isolated slab with 6 metal-atom layers built from bulk P21/c HfO2 in the (100) orientation, with 2 adsorbed HF per face in a 27 Å² surface unit cell; r2SCAN on r2SCAN+rVV10 geometries (remark: not checked against measurements; sensitive to the arrangement of H); absolute vacuum-level difference between the two surfaces: 0.00 eV
isolated slab with 5 metal-atom layers built from bulk P21/c Hf0.5Zr0.5O2 in the (-111) orientation, layered Hf/Zr ordering, 3 adsorbed HCl per face, 44 Å² surface cell; r2SCAN on r2SCAN+rVV10 geometries (remark: not checked against measurements; sensitive to the arrangement of H); absolute vacuum-level difference between the two surfaces: 0.00 eV
isolated slab with 8 metal-atom layers built from bulk P21/c ZrO2 in the (-101) orientation, with 3 NH in place of 3 O per face in a 35 Å² surface unit cell; LDA on r2SCAN+rVV10 geometries (remark: not checked against measurements; sensitive to the arrangement of H); absolute vacuum-level difference between the two surfaces: 0.00 eV